Simulation summary

Task: estimate the r2SCAN + T-matrix result for Cd on Si's site in 3C-SiC (F-43m) (charge +1, 3 unpaired electrons) (remark: not checked against measurements; the defect's scattering is probably a little low; a weak resonance can come from the cell's size; leaves out scattering by the defect's spin or reorientation).
Answer: resonance frequency for phonon scattering 3.8 THz